Crystal & System & Functional & Remark & A$_{iso}$(⁶⁹Ga) [MHz] & Dipolar hyperfine coupling T(⁶⁹Ga) (A∥ = A$_{iso}$ + 2T) [MHz] \\
\hline
wurtzite GaN & interstitial Li atom neighboring a Mn-on-Ga substitution, charge 0, spin 5/2, about Cs symmetry, nucleus: Ga with 4 N at 1.92 to 1.96 Å, 3.18 Å from the atom with the most spin, mean of 2 alike & DD-PBE0 on HSE06 geometries & the isotropic part lacks core polarization & 7.66 & 0.54 \\
beta-Ga$_2$O$_3$ & S-on-O substitution neighboring a Mg-on-Ga substitution, charge 0, spin 1/2, on the O site with 3 Ga at a mean 1.91 Å and the Ga site with 6 O at a mean 2.00 Å, about C1 symmetry, nucleus: Ga with 3 O at 1.81 to 1.83 Å and 1 S at 2.21 Å, 2.21 Å from the atom with the most spin & r2SCAN on HSE06 geometries & this charge is never the stable one; the isotropic part lacks core polarization; in a test radical the isotropic part was over 25% off the all-electron value & -53.6 & -2.22 \\